Simulation summary

Compound, Space group, Theory, Remark, Energy of formation [eV/atom]
MgPt4AgSb, "P4/mmm, No. 123", PET-OMat-S (machine-learned potential), -, -0.41
InTaO4, "F-43m, No. 216", DFT-HSE06, -, -2.26
L10 VIr, "P4/mmm, No. 123", PET-OMat-S (machine-learned potential), -, -0.50
ZrPtSi, "Pnma, No. 62", DFT (LDA), doubtful: it includes the strain energy of another functional's geometry, -1.23
V3Mo5, P4/mmm, DFT-r2SCAN, -, -0.13
CdYAuGa, "F-43m, No. 216", DFT-HSE06, -, -0.57
V2Ga3, "C2/m, No. 12", DFT (LDA), doubtful: it includes the strain energy of another functional's geometry, -0.19
Ba2HfTiRh2As4, "C222, No. 21", DFT-r2SCAN, -, -1.12
BeZnI2Br2, "C2, No. 5", r²SCAN+D3(BJ), -, -1.05
Au3NbSe4, P-43m, DFT-HSE06, -, -0.43
HfZrPtS6, "P3m1, No. 156", BEEF-vdW, -, -1.21
Ta2ZrGe6, "C222, No. 21", SevenNet-l3i5 (machine-learned potential), -, -0.34
La2Rh4NiPtB2, "I4/mmm, No. 139", optB88-vdW, -, -0.70
Li4In3Ga, "P4/mmm, No. 123", DFT-HSE06, doubtful: it includes the strain energy of another functional's geometry, -0.30
BeSnSb2, "I-42d, No. 122", DFT-HSE06, -, -0.05
SrZn2P, I-4m2, PET-OMat-S (machine-learned potential), -, -0.43
SnGe2SiO8, "Immm, No. 71", DFT-PBEsol, -, -1.93
Ba2AlNbO6, "Fm-3m, No. 225", MACE-MPA-0 (machine-learned potential), -, -3.03
BaAl2GaSi, "I4mm, No. 107", MS2, doubtful: it includes the strain energy of another functional's geometry, -0.30
BaHfRuAs2, I-4m2, DFT-r2SCAN, -, -0.99
TiPt5, Cmmm, r²SCAN+rVV10, -, -0.67
Mg2HfZn3, "P4/mmm, No. 123", MS1, -, -0.16
Cs3KH4S4, "R3m, No. 160", PBEsol+D3(BJ), doubtful: it includes the strain energy of another functional's geometry, -0.87
ScNi2Al, "P4/mmm, No. 123", optB86b-vdW, doubtful: it includes the strain energy of another functional's geometry, -0.57
Li2Zn2PSb, "R3m, No. 160", DFT-r2SCAN, -, -0.50
SrYIn4, "I-4m2, No. 119", OFR2, -, -0.40
LaBiO2Te, I4mm, MACE-MPA-0+D3(BJ) (machine-learned potential), -, -2.14
Nb3RuMo4, "P4/mmm, No. 123", DFT-HSE06, -, -0.03
Ta8NiSi3, P422, DFT-HSE06, -, -0.60
SnSi4GeC4, "Cm, No. 8", r²SCAN+SOC, doubtful: it includes the strain energy of another functional's geometry, 0.15
LaAu3Cu2, P6/mmm, DFT-HSE06, doubtful: it includes the strain energy of another functional's geometry, -0.39
In5Al3P4Sb4, "R3m, No. 160", DFT-r2SCAN, -, -0.30